First-principles data

HSE06 predicts that the complex formed by Hf-site La and Hf-site Y in o-HfO2 (Pca21) (charge -1, spin 1/2, about C1 symmetry, nucleus: Hf with 7 O at 2.04 to 2.23 Å, 3.02 Å from the atom with the most spin) (remark: this charge is never the stable one; the electron may be partly the host's own; the isotropic part lacks core polarization) has a Hf-177 isotropic HFCC of -6.51 MHz and a ¹⁷⁷Hf anisotropic hyperfine parameter b (A∥ = a + 2b) of -0.28 MHz.